Calculated properties

| Compound | Symmetry | Case | Method | Remark | Result |
|---|---|---|---|---|---|
| Cu4Ni3 | I4/mmm | 16 GPa | PBEsol | - | net magnetization 0.10 μ_B/atom |
| In2N5Sc2Y | Immm | - | rev-vdW-DF2 | doubtful: it includes the strain energy of another functional's geometry | formation energy per atom -1.17 eV/atom |
| aluminum chloride (AlCl3) | Pm-3m | - | MACE-MPA-0 (machine-learned potential) | - | energy difference ΔE with respect to the R-3c phase 93.95 meV per atom |
| cubic PbTiO3 | Pm-3m | - | PBEsol | doubtful | me* 0.64 m₀ |